First-principles data

- Yb2Pd2In in P4/mbm, tetragonal: r²SCAN lattice constant a 7.496 Å, lattice constant c 3.873 Å
- cubic cadmium(II) selenide in F-43m, cubic: GGA-PBEsol lattice constant a 6.089 Å [lab value: a = 6.04 Å (zincblende, 298 K)]
- Sc3In3Al2N8 in C2, monoclinic: r²SCAN lattice constant a 6.378 Å, lattice constant b 12.83 Å, lattice constant c 5.414 Å
- Y5SbBi4 in Immm, orthorhombic: r²SCAN lattice constant a 4.455 Å, lattice constant b 6.300 Å, lattice constant c 22.27 Å
- FrTlCl3 in R-3, Ba substituting for Fr, 1 in 6: GGA-PBEsol lattice constant a 8.018 Å, lattice constant c 18.15 Å, change in volume per atom -0.486 %
- CaSn2 in R-3m, rhombohedral: r²SCAN lattice constant a 4.463 Å, lattice constant c 16.47 Å, density 4.866 g/cm³, mean distance to the nearest neighbour 3.041 Å, shortest distance between two atoms 2.908 Å
- CuMn2S4 in Fd-3m, cubic: GGA-PBEsol lattice constant a 9.540 Å
- CdSnZn2O4 in Pm: r2SCAN+D3(BJ) lattice constant a 4.819 Å, lattice constant b 3.343 Å, lattice constant c 7.218 Å
- Cu2GeSSe2 in Cmc21: HSE lattice constant a 11.67 Å, lattice constant b 6.716 Å, lattice constant c 6.349 Å, density 5.203 g/cm³, mean distance to the nearest neighbour 2.313 Å, shortest distance between two atoms 2.304 Å
- LaRu2Ga3 in P6/mmm, hexagonal: r²SCAN lattice constant a 5.527 Å, lattice constant c 4.055 Å
- alpha-trizinc divanadate, Ti(V) center, 1 of 4 replaced: r²SCAN lattice constant a 6.043 Å, lattice constant b 11.62 Å, lattice constant c 8.263 Å, mean distance from the doped site to its 4 nearest neighbours 1.836 Å, change in volume per atom 0.790 %
- Cd15BiSe16 in I-43m, cubic: r²SCAN lattice constant a 12.38 Å